Calculated properties

- CaLuAgTe3 [R3m]: an optimally tuned hybrid (PBE-based, with a spin-orbit correction) theoretical difference between the minimum direct gap and the fundamental gap with the optimally tuned hybrid functional 1.04 eV
- wadeite-type K2TiSi3O9: an optimally tuned hybrid (PBE-based) theoretical difference between the minimum direct gap and the fundamental gap with the optimally tuned hybrid functional 0.00 eV, tuned fraction of short-range exact exchange 32.1 %, quadratic spread of the Wannier function used to tune the functional 0.96 Å²
- BaCaGa4O8 [Imm2]: an optimally tuned hybrid (PBE-based, with a spin-orbit correction) theoretical difference between the minimum direct gap and the fundamental gap with the optimally tuned hybrid functional 0.00 eV
- beta-BaCu2S2: an optimally tuned hybrid (PBE-based, with a spin-orbit correction) theoretical difference between the minimum direct gap and the fundamental gap with the optimally tuned hybrid functional 0.00 eV
- MgTe [P4_2/mmc]: an optimally tuned hybrid (PBE-based, with a spin-orbit correction) theoretical difference between the minimum direct gap and the fundamental gap with the optimally tuned hybrid functional 0.38 eV
- LiBePO4 [R3]: an optimally tuned hybrid (PBE-based) theoretical difference between the minimum direct gap and the fundamental gap with the optimally tuned hybrid functional 0.11 eV, tuned fraction of short-range exact exchange 37.1 %, quadratic spread of the Wannier function used to tune the functional 1.47 Å²
- CaCO3 [P2_12_12_1]: an optimally tuned hybrid (PBE-based) theoretical difference between the minimum direct gap and the fundamental gap with the optimally tuned hybrid functional 0.25 eV, tuned fraction of short-range exact exchange 34.2 %, quadratic spread of the Wannier function used to tune the functional 1.01 Å²
- Sr3PbTe4 [Pm-3m]: an optimally tuned hybrid (PBE-based, with a spin-orbit correction) theoretical difference between the minimum direct gap and the fundamental gap with the optimally tuned hybrid functional 0.00 eV
- pyrite-type PtP2: an optimally tuned hybrid (PBE-based, with a spin-orbit correction) theoretical difference between the minimum direct gap and the fundamental gap with the optimally tuned hybrid functional 0.46 eV
- K4TlAgS4 [I222]: an optimally tuned hybrid (PBE-based, with a spin-orbit correction) theoretical difference between the minimum direct gap and the fundamental gap with the optimally tuned hybrid functional 0.00 eV
- AlGeSe [P-3m1]: an optimally tuned hybrid (PBE-based, with a spin-orbit correction) theoretical difference between the minimum direct gap and the fundamental gap with the optimally tuned hybrid functional 0.24 eV
- tetragonal PtS: an optimally tuned hybrid (PBE-based, with a spin-orbit correction) theoretical difference between the minimum direct gap and the fundamental gap with the optimally tuned hybrid functional 0.14 eV
- Al2SiO5 [Cc]: an optimally tuned hybrid (PBE-based) theoretical difference between the minimum direct gap and the fundamental gap with the optimally tuned hybrid functional 0.00 eV, tuned fraction of short-range exact exchange 36.1 %, quadratic spread of the Wannier function used to tune the functional 0.78 Å²
- GaPO4 [I4_1]: an optimally tuned hybrid (PBE-based, with a spin-orbit correction) theoretical difference between the minimum direct gap and the fundamental gap with the optimally tuned hybrid functional 0.31 eV
- S6O18 [R-3]: an optimally tuned hybrid (PBE-based) theoretical difference between the minimum direct gap and the fundamental gap with the optimally tuned hybrid functional 0.05 eV, tuned fraction of short-range exact exchange 37.1 %, quadratic spread of the Wannier function used to tune the functional 1.07 Å²
- half-Heusler LiMgAs: an optimally tuned hybrid (PBE-based, with a spin-orbit correction) theoretical difference between the minimum direct gap and the fundamental gap with the optimally tuned hybrid functional 0.58 eV